{"compound": "Mo on CdTe(110)", "method": "r2SCAN with HSE06 band edges", "remark": "this method failed a lab check: a barrier's change between two contacts on one III–V crystal; this method failed a lab check: a barrier's change between two nitrides or other such compounds on Si or Ge", "electron barrier [eV]": -0.0105, "hole barrier [eV]": 1.25, "measured": "Mo on CdTe: Schottky barrier for holes = 0.51 eV (film, back contact of CdTe solar cell, highest value found, J-V-T)"}
{"compound": "W(110) on top of TaN(001) (rock salt structure)", "method": "r2SCAN+rVV10", "work of separation [J/m²]": 3.91, "work of adhesion (at most twice the metal's surface energy) [J/m²]": 3.91, "contact angle [degrees]": 90.0, "spacing [Å]": 2.24}